Crystal	System	Theory	Remark	Mean length of the stretching bonds [Å]
Q³ α-cristobalite SiO2(101) surface (4.9 SiOH nm⁻²)	band of the Si-O stretch of OH bonded to Si (mixed with the motion of the slab's own bonds; the lower in wavenumber of 2 such; one mode per cell) at the reacting site after the step O-H* + SiMe2(NMe2)2 → O-SiMe2(NMe2)* + HNMe2, lateral cell size 1.6 nm²	rev-vdW-DF2	the product may have lower forms	1.646
Si(100)-(2×1), with one H on each dimer atom	band of the C-H stretch of CH2 bonded to C and N (the higher in wavenumber of 2 such; 2 modes per cell) at the reacting site after the step Si-H* + Hf(NEtMe)4 → Si-Hf(NEtMe)3* + HNEtMe, 1.2 nm² cell	rev-vdW-DF2	the product may have lower forms	1.104